NbSi5C6 (#156) by GGA-PBE => cell length a 3.130 Å, unit cell dimension c 15.73 Å, crystallographic density D_x 3.800 g/cc, average nearest-neighbor distance 1.916 Å
B2 CoFe (#221) by DFT-LDA (remark: without LO-TO splitting) => highest phonon wavenumber at q = 0 (without LO–TO splitting) 237 cm^-1
Sr2CaFeO4 (Pmmm) by GGA-PBEsol => density of states N(E) averaged over approximately E_F ± 0.2 eV 0.249 states/eV per atom, DOS spin polarization near E_F -29.29 %, max. atomic spin moment m_s 2.905 μ_B
CoRh (#187) by MACE-MPA-0 (machine-learned potential) (remark: without LO-TO splitting) => highest phonon wavenumber at q = 0 (without LO–TO splitting) 259 cm^-1
BiIn2GaSe6 (#146) by GGA-PBE => electron band mass 0.24 m0
ordered Al0.5Ga0.5P (#160) by PET-OMat-S (machine-learned potential) => V/N 20.9 Å³ per atom
Be3Al (#187) by r²SCAN (remark: doubtful: it relaxed to a cell whose proportions differ from the given one's by over 8%) => calculated bandgap 0.00 eV
Ba2SiMnS6 (#164) by MACE-MPA-0 (machine-learned potential) => softest optical mode frequency at q = 0 (negative if unstable) 38.49 cm^-1